amorphous Al2O3 surface bearing 7.2 OH groups per nm², reaction [C5H7O2]* + Mo(C6H6)2 → [C5H7O2]Mo(C6H6)* + C6H6 at a full inhibitor layer of acetylacetone (enol) (bound by Hacac + OH* → C5H7O2* + H2O; 3.6 per nm²), less one molecule per cell,, surface cell area 1.11 nm² by r²SCAN+rVV10 (remark: an unconfirmed saddle; one patch of a glass that a learned potential made; the slab has a lower form) -> reacting Mo-O distance at the transition state 2.10 Å, reacting Mo-C distance at the transition state (shortest of 6) 2.27 Å, reacting Mo-C distance at the transition state (longest of 6) 2.86 Å